| crystal | symmetry | case | method | remark | result |
|---|---|---|---|---|---|
| oxygen vacancy (V_O) in the vicinity of the Al$_2$O$_3$/Al$_{0.25}$Ga$_{0.75}$N(0001) interface | - | Al$_2$O$_3$/Al$_{0.25}$Ga$_{0.75}$N interface #1 (Ga-polar, (0001)), 3.0 Å on the amorphous Al$_2$O$_3$ side, bonded to 4 Al, E$_F$ at the valence-band top of Al$_{0.25}$Ga$_{0.75}$N, O$_2$ molecules as reference | DFT (r2SCAN) | one site in one model; not checked against measurements | formation energy (charge +1) 4.10 eV; formation energy (charge 0) 6.92 eV |
| gaseous Zr(OtBu)3⁻ | - | singlet, anion of: tris(tert-butoxo)zirconium | ωB97X-D3(BJ) | - | Hirshfeld charge on the Zr atom 0.18 e; Hirshfeld charge on each tert-butoxo ligand -0.39 e |
| ceria (CeO2) | Fm-3m | interstitial Al | DD-RSH-CAM | r2SCAN misplaces the host's 4f levels; a lower state may be missing; this method missed its lab check | transition level above valence band (+3/+2) 3.33 eV; transition level below conduction band (+3/+2) 1.81 eV |
| Al at the coincidence interface of Cu(111) with Ti-terminated TiN(111) | - | one solute atom per 0.66 nm², matched at 4:3 surface cells, rotated by 30°, TiN strained by -2.4% and -2.4% | DFT (PBEsol) | the same calculation in r2SCAN missed its lab check; an idealized interface, with no sites tried inside the TiN; the conductor would break within itself first | Rice-Wang change in the work of separation per solute atom (negative if embrittling) (solute on the Cu fracture surface) -0.06 eV |
| cyclo[CH(SiCl$_3$)CHCHCHCH] on Si-terminated IrSi(011) (axes b < a < c) | - | - | rev-vdW-DF2 | - | shortest bond from adsorbate C to surface Si 1.92 Å; shortest bond from adsorbate C to surface Ir 2.34 Å; longest Cl-Si bond length within the adsorbate 2.06 Å; Si-C bond length within the adsorbate 1.87 Å; longest C-C bond length within the adsorbate 1.56 Å |
| Os$_2$Al$_3$ | I4/mmm, No. 139 | at the r2SCAN equilibrium geometry | DFT (r2SCAN) | - | ballistic conductance per area (across the (001) plane) 0.231 ×10¹⁵ S/m²; ballistic conductance per area (across the (100) plane) 0.535 ×10¹⁵ S/m²; ballistic conductance per area (across the (110) plane) 0.561 ×10¹⁵ S/m²; ballistic conductance per area (across the (101) plane) 0.526 ×10¹⁵ S/m²; ballistic conductance per area (across the (111) plane) 0.557 ×10¹⁵ S/m² |
| MgF$_2$ bulk phase | P42/mnm | etch reaction MgF2(s) + 2 Hhfac(g) → Mg(hfac)2(g) + 2 HF(g) | ωB97M-V//r2SCAN+rVV10 | only r2SCAN+rVV10 has a lab check's verdict | overall reaction energy per atom removed 2.30 eV |
| reaction CH$_3$CH(CH$_3$)NC(CH$_3$)NC(CH$_2$)CH$_3$* + O* → CH$_3$CH(CH$_3$)NC(CH$_3$)NC(CH$_2$)CH$_2$* + OH* on the Cu(111) surface | - | - | RPBE//rev-vdW-DF2 | - | activation barrier from the separately adsorbed reactants 0.39 eV |
| 3-hexyne adsorbed on dried amorphous SiO2, with strained, exposed Si and 1.4 free OH per nm² | - | molecular adsorption, coverage 0.69 nm⁻² | rev-vdW-DF2//r2SCAN+rVV10 | the same calculation in r2SCAN+rVV10 missed its lab check; one small patch, and a learned potential made the glass; the surface is metastable, as it has a lower form; at best metastable, as a reacted form is lower in r2SCAN+rVV10 | adsorption energy (negative if bound) -0.79 eV |
| amorphous WO3 with 4.1 OH per nm² (a model of tungsten's native oxide) | - | reaction [C4H9S]* + MoO2Cl2 → Cl* + [C4H9S]MoO2Cl at a full inhibitor layer of butanethiol (bound by BuSH + OH* → C4H9S* + H2O; 4.1 per nm²), 1.46 nm² cell, gas at 10 Pa | transition-state theory on r2SCAN+rVV10 | not checked against measurements; from a constrained structure, not a true saddle; one patch of a glass that a learned potential made; the separated products may be too high; with estimated vibrations | log10 of the net rate per site in s⁻¹, ignoring competing reactions (250 °C) -8.7; log10 of the net rate per site in s⁻¹, ignoring competing reactions (400 °C) -6.9; log10 of the net rate per site in s⁻¹, ignoring competing reactions (550 °C) -5.7 |
| Ga$_2$S$_3$ (monolayer, structure type α-In$_2$Se$_3$) | - | ε$_{biaxial}$ = -4%, optimised from a polar initial guess, 4-coordinated metal side down and 6-coordinated side up | DFT (LDA) | not checked against measurements | lattice constant 3.412 Å; thickness between its outer atomic planes 6.03 Å; height of the middle anion above the metals' mean 0.318 Å; out-of-plane 2D polarization (positive upward) -14.00 pC/m; electrostatic potential step (vacuum above minus below) -1.581 V; mean in-plane 2D stress (positive if tensile) -7.41 N/m |
| monoclinic HfO$_2$ | P2$_1$/c, No. 14 | Ti interstitial defect, net magnetization 1 μB (q = -1), 0 μB (q = -2) | hybrid DFT (HSE06) | such barriers missed their lab check, and real ones can be far lower | classical capture barrier from the configuration-coordinate curves (electron capture at charge -1) 0.08 eV; Marcus capture barrier (electron capture at charge -1) 0.08 eV |
| reaction Ru(C2H5)Cp(CO)2(g) + 7 O2(g) → Ru(s) + 7 CO2(g) + 2 CO(g) + 5 H2(g) | - | - | RPBE//rev-vdW-DF2 | this method missed its lab check, putting depositions too far uphill | electronic reaction energy -25.59 eV; reaction free energy with each gas at 1 bar (200 °C) -29.79 eV; reaction free energy with each gas at 1 bar (300 °C) -30.50 eV; reaction free energy with each gas at 1 bar (400 °C) -31.22 eV |
| isolated Rb⁰–Xe⁰ atom pair | - | lowest of the calculated electronic states | scalar-relativistic r2SCAN | - | highest occupied orbital energy (1.3 Å apart) -2.80 eV; highest occupied orbital energy (1.4 Å apart) -2.95 eV; highest occupied orbital energy (1.5 Å apart) -2.54 eV; highest occupied orbital energy (1.6 Å apart) -2.71 eV; highest occupied orbital energy (1.8 Å apart) -2.58 eV; highest occupied orbital energy (2 Å apart) -2.42 eV |
| Si(110) slab with every first-layer Si singly terminated by H | - | surface Si atom (bonded to 3 Si, and to Mo of the adsorbate; level with the adsorbate-free surface's top heavy atom) beside the adsorbed product of the step Si-H* + MoO2Cl2 → Si-MoO2Cl* + HCl, surface concentration Γ = 0.80 nm⁻² | r2SCAN on r2SCAN+rVV10 geometries | the product may have lower forms | Bader charge of Si (ground state) -0.25 e; Bader charge of Si (with the core hole, counting its charge) -1.39 e |
| cluster of 4 Ag atoms on the bare TiC(100) surface | - | most stable flat-lying geometry | r2SCAN+rVV10 | - | shortest Ag-Ag distance within the cluster 2.71 Å; shortest distance to a surface C atom 2.16 Å; net Bader charge on the cluster 0.23 e; net Hirshfeld spin moment on the cluster 0.0 μB; adhesion energy against the free cluster frozen in this shape (positive if bound) 4.71 eV |
| aqueous cleavage of the Si-H bond of SiH(SiH3)2-H (a cluster model of silicon) by HF with acetic acid | - | microsolvated by 3 additional H2O, c(preassociated etchant) = 1 mol/L, associative path | ωB97M-V/SMD//B3LYP-D4 | this method missed its lab check; the change with temperature is unreliable | Gibbs energy barrier at 80 °C (largest rise from the reactants or any minimum reached first) 94.2 kJ/mol; log10 of the Eyring rate per bond in s⁻¹ (80 °C, 1 mol/L of preassociated etchant) -1.1 |
| an O vacancy in amorphous In-Ga-Zn oxide (In:Ga:Zn = 4:1:1) | - | 174-atom sample no. 2, Fermi level at the conduction band minimum, against ½O2 | hybrid DFT (HSE06) | a learned potential made the glass; not checked against measurements; the highest saddle's energy is only estimated; corrected for the glass's own relaxation | lowest formation energy plus long-range migration barrier (charge +2) 3.20 eV |
| bare Cu(111) versus amorphous SiO2 with 4.1 OH per nm² | - | initial uptake of methoxo(methyl)bis(methylcyclopentadienyl)hafnium after the inhibitor pyridine (100 Pa; a full layer wherever it stays), precursor at 10 Pa | transition-state theory on r2SCAN+rVV10 (no better than guessing on published processes) | this method missed its lab check on sticking probabilities; first steps on ideal surfaces, not a film's selectivity; one patch of a glass that a learned potential made; the limits are for a further step that takes 1 s or no time; the reference surface relaxed to a lower form; the slab has a lower form; this approach missed its lab check on selectivity; uptake on Cu(111) may be too low | lower limit of log10 of the uptake rate on Cu(111) over that on SiO2 (350 °C) -4.3; upper limit of log10 of the uptake rate on Cu(111) over that on SiO2 (350 °C) 0.0 |
| Al(CH3)3 adsorbed on the bare Cu$_2$O(111) surface | - | molecular adsorption, coverage 0.81 nm⁻² | RPA@PBEsol//r2SCAN+rVV10 | not checked against measurements; counts from the monomer, though the vapour can be largely dimers; at best metastable, as a reacted form is lower in r2SCAN+rVV10 | adsorption energy (negative if bound) -2.18 eV |
| the gas-phase dissociative electron attachment e⁻ + SF4Cl → SF3Cl⁻ + F | - | - | r2SCAN-D4//ωB97X-D3(BJ) | not checked against measurements | thermochemical threshold energy at 0 K -0.35 eV |
| gas-phase formation of SiH$_3$SiHCl$_2$ and H$_2$ from SiH$_2$Cl$_2$ and SiH$_4$ by silylation | - | - | ωB97M-V//ωB97X-D3(BJ) | not checked against measurements | activation enthalpy at 298 K (from separated reactants, singlet path) 278.3 kJ/mol |
| sublimation 1/2 Al2(dmae)2Cl4(s) → AlC4Cl2H10NO(g) | - | molecular solid, P21/c, 2 f.u. per primitive cell, assumed isostructural with the gallium analogue | rev-vdW-DF2 | this method missed its lab check on differences between like compounds | change in zero-point energy on sublimation -5.5 kJ/mol |
| the gas-phase dissociative ionization e⁻ + WCl6 → WCl5⁺ + Cl + 2 e⁻ | - | - | ωB97M-V//ωB97X-D3(BJ) | not checked against measurements | thermochemical threshold energy at 0 K 10.68 eV |
| free-standing Hf$_{0.5}$Zr$_{0.5}$O$_2$ slab (parent phase: tetragonal P42/nmc, orientation: (110), cation layers: 6) | - | indexing cell 3.6 × 3.6 × 5.2 Å, alternate-plane Hf/Zr order, substitution per face: 1 NH for O per 26 Å² | PBEsol on r2SCAN+rVV10 geometries | not checked against measurements; it may have no barrier to the lower form; sensitive to the arrangement of H; only metastable | magnitude of the difference between its faces' vacuum levels 0.01 eV |
| isolated Cd⁰–La⁰ atom pair | - | lowest electronic state found, classical scattering, repulsive part of the potential, Cd projectile on a stationary La target, lab-frame energy | scalar-relativistic r2SCAN | not checked against measurements | nuclear stopping cross section (at 181 eV) 500 eV Å²; nuclear stopping cross section (at 543 eV) 959 eV Å²; nuclear stopping cross section (at 1809 eV) 1840 eV Å²; nuclear stopping cross section (at 5428 eV) 2980 eV Å² |
| gas-phase reaction ZrCl(OiPr)3 → ZrCl(OiPr)2 + OiPr | - | - | a collision-limit estimate on ωB97M(2)//PBE0-D3(BJ) | not checked against measurements | log10 of an upper bound on the high-pressure rate constant in s⁻¹ (200 °C) -33.8; log10 of an upper bound on the high-pressure rate constant in s⁻¹ (300 °C) -24.4; log10 of an upper bound on the high-pressure rate constant in s⁻¹ (400 °C) -17.7 |
| rutile GeO$_2$ | P4$_2$/mnm, No. 136 | Ga on the Ge site, chemical potentials referenced to the elemental phases | rev-vdW-DF2 with HSE06 band edges | not checked against measurements | formation energy with Fermi level in mid gap 0.45 eV; most stable charge with Fermi level in mid gap -1 e |
| alpha-Ge | - | migration of the Sn interstitial, path: the lowest for long-range travel, charge +2 | hybrid DFT (HSE06) | a rival form or path lies close; the same calculation in r2SCAN missed its lab check | lowest principal value of the saddle's elastic dipole less the ground state's orientation average (positive if it expands the crystal) -2.2 eV; middle principal value of the saddle's elastic dipole less the ground state's orientation average (positive if it expands the crystal) -2.2 eV; highest principal value of the saddle's elastic dipole less the ground state's orientation average (positive if it expands the crystal) 3.5 eV |
| a-Si:H with C_H = 10 at.% (simulation cell: H$_{12}$Si$_{108}$) | - | reaction Si-Si + HF → Si-F + H-Si of one molecule with one Si-Si bond, at one 2.43 Å bond picked for a low product, with the attacked Si bonded to 4 Si, and the leaving Si to 4 Si at angles of 62°, 91° and 119° to the bond | PBE0-D3(BJ) on r2SCAN+rVV10 geometries | not checked against measurements; a learned potential made the glass; some cells of the glass have a lower form | energy of the molecule beside the bond before it reacts (relative to the free gas and the empty glass) 0.03 eV |
| the reaction (Cp)* → cyclo[CCHCHCHCH]* + H* on Al/Ir-terminated IrAl(110) | - | - | r2SCAN+rVV10//rev-vdW-DF2 | not checked against measurements | reaction energy (each species adsorbed separately) 0.38 eV |
| GaSb | F-43m, No. 216 | coherent twin boundary on (111), rotation twin, +3% strain along the plane normal (tension positive), mechanical work at that constant stress taken into account, period 36 Å | TASK on r2SCAN geometries | not checked against measurements; a shift away from the gap comes only from the repetition | computed band gap narrowing 0.000 eV; valence band edge relative to the perfect crystal's 0.008 eV; conduction band edge relative to the perfect crystal's 0.008 eV |